- trigonal TaSnC2 (P3m1), superlattice with a 4 + 4 repeat: GGA-PBEsol V/N 14.8 Å³ per atom
- orthorhombic WSiGe (Pmmn), superlattice with a 2 + 2 repeat: GGA-PBE V/N 14.5 Å³ per atom
- InNaO (P4/mmm): GGA-PBE ΔH_f -0.91 eV atom⁻¹
- monoclinic Pb2Cd2Se2TeS (Pm), superlattice with a 1 + 1 repeat: RPBE (remark: doubtful: it includes the strain energy of another functional's geometry) ΔH_f -0.42 eV atom⁻¹